DFT results

According to CCSD(T)//ωB97X-D3(BJ), the gas-phase dissociative ionization e⁻ + HfO(OH) → HfO + OH⁺ + 2 e⁻ (remark: not checked against measurements) has a thermodynamic threshold energy at 0 K of 17.51 eV.

According to PBE0-D3(BJ)//ωB97X-D3(BJ), the TiF⁺ + H + 2e⁻ channel in electron ionization of gaseous TiHF (remark: not checked against measurements) has a thermodynamic threshold energy at 0 K of 9.67 eV.

According to r2SCAN-D4//ωB97X-D3(BJ), C2F2⁻ formation from gas-phase CHF=CF by electron attachment with loss of a neutral hydrogen atom (parent molecule: 1,2-difluorovinyl radical) (remark: not checked against measurements) has a thermodynamic threshold energy at 0 K of 2.14 eV.

According to CCSD(T)//ωB97X-D3(BJ), the gas-phase dissociative electron attachment e⁻ + AlHBr → AlH + Br⁻ (remark: not checked against measurements) has a thermodynamic threshold energy at 0 K of -0.35 eV.

At the CCSD(T)//ωB97X-D3(BJ) level, the gas-phase ion-pair formation e⁻ + SiF2(NEtMe) → SiF2⁻ + NEtMe⁺ (rearranged) + e⁻ (remark: not checked against measurements) shows a thermodynamic threshold energy at 0 K of 7.00 eV.

At the PBE0-D3(BJ)//ωB97X-D3(BJ) level, the gas-phase dissociative electron attachment e⁻ + SnH2(NMe2) → SnH2 + NMe2⁻ (remark: not checked against measurements) shows a thermodynamic threshold energy at 0 K of 1.20 eV.

At the PBE0-D3(BJ)//ωB97X-D3(BJ) level, the gas-phase dissociative electron attachment e⁻ + FeCp(SiH3)(CO)2 → FeCp(CO)2⁻ + SiH3 (remark: not checked against measurements) shows a thermodynamic threshold energy at 0 K of 1.28 eV.

At the r2SCAN-D4//ωB97X-D3(BJ) level, the gas-phase dissociative ionization e⁻ + PH(OH) → P(OH) + H⁺ + 2 e⁻ (remark: not checked against measurements) shows a thermodynamic threshold energy at 0 K of 16.67 eV.

At the PBE0-D3(BJ)//ωB97X-D3(BJ) level, the gas-phase dissociative ionization e⁻ + Sn(CH2SiMe3)Cl3 → Sn(CH2SiMe3)Cl2 + Cl⁺ + 2 e⁻ (remark: not checked against measurements) shows a thermodynamic threshold energy at 0 K of 16.67 eV.

At the ωB97M-V//ωB97X-D3(BJ) level, dissociative electron capture by ZnCl(NC4H8) in the gas phase giving ZnCl + NC4H8⁻ (ligand: pyrrolidino) (remark: not checked against measurements) shows a thermodynamic threshold energy at 0 K of 2.29 eV.

According to r2SCAN-D4//ωB97X-D3(BJ), the gas-phase dissociative electron attachment e⁻ + MoCl3(NEtMe) → MoCl2(NEtMe)⁻ + Cl (remark: not checked against measurements) has a thermodynamic threshold energy at 0 K of 2.44 eV.

According to PBE0-D3(BJ)//ωB97X-D3(BJ), the gas-phase ion-pair formation e⁻ + CHF2CF2 → C2F4⁺ + H⁻ + e⁻ (parent molecule: 1,1,2,2-tetrafluoroethyl radical) (remark: not checked against measurements) has a thermodynamic threshold energy at 0 K of 11.23 eV.

According to ωB97M-V//ωB97X-D3(BJ), the gas-phase dissociative ionization e⁻ + SiH(NHtBu)2 → SiH(NHtBu)⁺ + NHtBu + 2 e⁻ (remark: not checked against measurements) has a thermodynamic threshold energy at 0 K of 10.33 eV.

At the CCSD(T)//ωB97X-D3(BJ) level, the gas-phase dissociative ionization e⁻ + SiMe(OMe)2 → Si(OMe)2⁺ + CH3 + 2 e⁻ (remark: not checked against measurements) shows a thermodynamic threshold energy at 0 K of 10.25 eV.

According to ωB97M-V//ωB97X-D3(BJ), the gas-phase dissociative electron attachment e⁻ + Hf(CH2SiMe3)Cl3 → Hf(CH2SiMe3)Cl2 + Cl⁻ (remark: not checked against measurements) has a thermodynamic threshold energy at 0 K of 1.82 eV.

At the B2GP-PLYP-D3(BJ)//ωB97X-D3(BJ) level, the gas-phase dissociative ionization e⁻ + SnHMe2 → SnHMe⁺ (rearranged) + CH3 + 2 e⁻ (remark: not checked against measurements) shows a thermodynamic threshold energy at 0 K of 8.74 eV.

According to CCSD(T)//ωB97X-D3(BJ), electron-impact dissociative attachment of BHCl gas forming BCl and H⁻ (remark: not checked against measurements) has a thermodynamic threshold energy at 0 K of 1.85 eV.

According to r2SCAN-D4//ωB97X-D3(BJ), the gas-phase ion-pair formation e⁻ + AsH2Et → AsH2⁻ + C2H5⁺ + e⁻ (remark: not checked against measurements) has a thermodynamic threshold energy at 0 K of 9.46 eV.

According to r2SCAN-D4//ωB97X-D3(BJ), the gas-phase dissociative ionization e⁻ + HfPhCl3 → HfCl3⁺ + Ph + 2 e⁻ (remark: not checked against measurements) has a thermodynamic threshold energy at 0 K of 11.41 eV.

At the ωB97M-V//ωB97X-D3(BJ) level, electron-impact dissociative attachment of O3 gas forming O2 and O⁻ (parent molecule: ozone) (remark: not checked against measurements; spin-contaminated) shows a thermodynamic threshold energy at 0 K of -0.78 eV.

According to r2SCAN-D4//ωB97X-D3(BJ), the gas-phase dissociative ionization e⁻ + phenol → Ph⁺ + OH + 2 e⁻ has a thermodynamic threshold energy at 0 K of 12.77 eV.

At the ωB97M-V//ωB97X-D3(BJ) level, the gas-phase ion-pair formation e⁻ + SeCl(OEt) → Se(OEt)⁺ + Cl⁻ + e⁻ (remark: not checked against measurements) shows a thermodynamic threshold energy at 0 K of 7.61 eV.

According to r2SCAN-D4//ωB97X-D3(BJ), the gas-phase ion-pair formation e⁻ + Hhfac → hfac⁺ (rearranged) + H⁻ + e⁻ (parent molecule: hexafluoroacetylacetone (enol), hfac: the neutral radical of the hexafluoroacetylacetonato ligand) (remark: not checked against measurements) has a thermodynamic threshold energy at 0 K of 13.50 eV.

According to r2SCAN-D4//ωB97X-D3(BJ), electron-impact cracking of HNCO gas to CO⁺ + NH + 2e⁻ (parent molecule: isocyanic acid) has a thermodynamic threshold energy at 0 K of 17.90 eV.